{"compound": "H diffusion along the coincidence interface between Cu (111) and the N-terminated (0001) face of WC-type TaN", "system": "4:3 surface unit cells, twist angle 30°, in-plane strain in TaN of -0.6% and -0.6%", "method": "RPBE", "remark": "the same calculation in r2SCAN missed its lab check; an idealized interface", "migration barrier of the interstitial H (along [-101]) [eV]": 0.31, "migration barrier of the interstitial H (along [1-21]) [eV]": 0.31}
{"compound": "H diffusion along the Σ3(112)[1-10] symmetric tilt GB in bcc W", "method": "RPBE", "remark": "the same calculation in r2SCAN missed its lab check", "migration barrier of the interstitial H (along [1-10]) [eV]": 0.49, "migration barrier of the interstitial H (along [11-1]) [eV]": 0.54}